Simulation summary

According to rev-vdW-DF2//r2SCAN+rVV10, the reaction BH3(g) → BH2* + H* (dissociative adsorption) at the two atoms of one dimer (bare Si and bare Si) on adsorbate-free Si-terminated Ge(001) surface with 2×1 periodicity (surface cell area 2.56 nm²) (remark: r2SCAN+rVV10 missed its lab check on barriers; a higher saddle may lie on the way; the saddle covers only a later part of the step; the saddle covers only part of the step) has a reverse barrier of 0.03 eV.